First-principles data

Calculations on Ca5Ge2P6 [Pbam] with r²SCAN yield a valence-band separation Ev1 − Ev2 of 0.00 eV. Calculations on Au4Ag [I4/m] with r²SCAN yield an electric field gradient (EFG) Vzz at silver nuclei of -0.20 ×10²¹ V/m² and an asymmetry parameter of the electric field gradient at Ag of 0.00. Calculations on PdNbHf [P4/nmm] with r²SCAN yield a real part of the dielectric function at 633 nm of -0.26 and an imaginary part of the dielectric function at 633 nm of 21. With r²SCAN, we obtain for BiGaPd6Ba2 [C2/m] a CIELAB lightness of 78, a color coordinate a* of -1, a CIELAB b* of -1 and a chroma (C*ab) of 1.